crystal	symmetry	case	functional	remark	DOS near EF (about ±0.2 eV) [states/eV per atom]
trigonal Sn2S3Se	P3m1, No. 156	at 1.5 GPa	MS2	doubtful	0.115